{"formula": "the reaction W((CH3)3CN)2(N(CH3)2)* → W((CH3)3CN)(N(CH3)2)* + (CH3)3CN* on Si-terminated tetragonal WSi2(112)", "xc": "rev-vdW-DF2", "W-N distance in the transition state (breaking bond) [Å]": 3.48, "magnitude of the transition state's imaginary frequency (rigid slab) [cm-1]": 35, "net Bader charge on the adsorbate in the transition state [e]": -1.36, "zero-point correction to the forward barrier [eV]": -0.07}
{"formula": "reaction W((CH3)3CN)2(N(CH3)2)2* → W((CH3)3CN)2(N(CH3)2)* + N(CH3)2* on W(110)", "xc": "rev-vdW-DF2", "W-N distance in the transition state (breaking bond) [Å]": 3.57, "magnitude of the transition state's imaginary frequency (rigid slab) [cm-1]": 122, "net Bader charge on the adsorbate in the transition state [e]": -1.33, "zero-point correction to the forward barrier [eV]": -0.06}